First-principles data

* Si2N2O in Cmc21: evGW0@r2SCAN computed widest gap near the Fermi level 7.539 eV, computed gap between filled and empty levels 7.539 eV
* Cd1 Ge1 O4 Zn1 in Cmcm, orthorhombic, point defect V_Zn⁰, 28-atom simulation cell: DFT-HSE06 computed widest gap near the Fermi level 1.208 eV, computed gap between filled and empty levels 1.199 eV, net spin moment of the cell 2 μB, largest spin moment on one atom 0.790 μB
* Ba1 Ir1 O6 Sb1 in P312, trigonal: ωB97X (remark: doubtful) computed widest gap near the Fermi level 6.702 eV
* Mo2 S1 Se2 Te1, nanosheet: HISS computed widest gap near the Fermi level 1.908 eV, computed gap between filled and empty levels 1.908 eV